{"formula": "LaPt2Zn4", "sg": "P42/mnm", "case": "neutral Pt antisite on the Zn site, 28-atom cell, from the pure elements", "xc": "GGA-PBEsol", "formation energy E_f [eV]": -0.42}